Simulation summary

Nb14PtSn [Cmmm, No. 65], neutral Sn on the Nb site (site 5 of 6), pure-element reservoirs, 32-atom supercell by r2SCAN => E_f -0.20 eV
CrFeSi(110) [F-43m, No. 216], d_slab = 13.1 Å by LDA => work function φ 4.92 eV
Al3TiZr2(10-10) [P63/mmc, No. 194], d_slab = 9.3 Å by PBEsol => surface formation energy 1.74 J m-2
LaNi6Si4 [P-6m2], neutral Si vacancy (9-fold site), 33-atom cell by PBEsol => density of electronic states g(E) within roughly 0.4 eV on either side of the Fermi level 0.572 states/eV per atom
AuCa6CuPt [P312, No. 149] by PET-MAD-S 1.6 (machine-learned potential) => formation enthalpy -0.40 eV per atom
Pb4SSeTe2(010) [Cm, No. 8], d_slab = 4.4 Å by sX-LDA => calculated bandgap energy 1.52 eV
Al6CuNi3Pt2 [Amm2, No. 38], neutral vacant Al site (next to 6 Al, 4 Ni and 4 Pt), pure-element reservoirs, 24-atom supercell by PBEsol => E_f 2.03 eV
AlBaSrZn [R3m, No. 160] by HSE06 (remark: doubtful: it includes the strain energy of another functional's geometry) => formation enthalpy -0.18 eV per atom
AlLa4SSbSe [P-1, No. 2] by PBEsol => V/N 29.1 Å3/atom
Ba3Ge4(100) [Immm, No. 71], d_slab = 8.5 Å by PBEsol => work function φ 2.84 eV
Al2CoY(001) [Cmcm, No. 63], d_slab = 7.0 Å by r2SCAN => density of electronic states g(E) within roughly 0.2 eV on either side of the Fermi level 0.516 states/eV per atom
Ga2Ni2Sr, (101) thin film, ca. 12 Å thick, in the ordered crystal's own setting, outermost Ga sites occupied by Si by PBEsol => density of electronic states g(E) within roughly 0.2 eV on either side of the Fermi level 0.515 states/eV per atom
IrMgRuSn(110) [F-43m, No. 216], d_slab = 8.9 Å by SG4 (remark: doubtful: it includes the strain energy of another functional's geometry) => surface formation energy 1.99 J m-2
C4NZr5 [C2/m, No. 12] by HSE06 => density of electronic states g(E) within roughly 0.4 eV on either side of the Fermi level 0.132 states/eV per atom
ScSiTi(001) [P4/nmm, No. 129], d_slab = 21.5 Å by PBEsol => surface formation energy 1.12 J m-2
GeMg2O6Si [P21/c, No. 14] by PBEsol => V/N 8.7 Å3/atom
NiGaO3, (001) film, about 9 Å thick ({0001} on the underlying hexagonal axes) by PBEsol => CBM depth below vacuum 5.13 eV
CoCu2Zr(100) [I4/mmm, No. 139], d_slab = 5.4 Å by LDA (remark: doubtful: it includes the strain energy of another functional's geometry) => surface formation energy 2.86 J m-2
NaCl-type stannous telluride, Cr replacing Sn, 1-in-16 replacement by HISS (remark: doubtful: the moment doesn't fit the electron count, so bands are partly filled on this k-mesh) => calculated energy of the lowest unoccupied state relative to the highest occupied state 0.000 eV, total spin magnetic moment of the cell 4.75 μ_B, maximum spin magnetic moment on a single atom 4.411 μ_B
Cd6SSe7Zn2 [P3m1, No. 156] by HSE06 => unit-cell edge length a 4.238 Å, c 27.85 Å
Ag7In3 [C2/m] by r²SCAN+D3(BJ)-ATM => density of electronic states g(E) within roughly 0.2 eV on either side of the Fermi level 0.254 states/eV per atom
Hg2S5Se3Zn6 [R3m, No. 160], As replacing Se (site 1 of 3), 1-in-9 replacement by PBEsol0 (remark: doubtful) => total spin magnetic moment of the cell 0.000 μ_B, maximum spin magnetic moment on a single atom 0.060 μ_B
Co3PdNi3 [R3] by r2SCAN => unit-cell edge length a 6.657 Å, c 6.186 Å
CaCd2 [P63/mmc], (10-10) surface, 15.4 Å film by PBEsol => surface formation energy 0.78 J m-2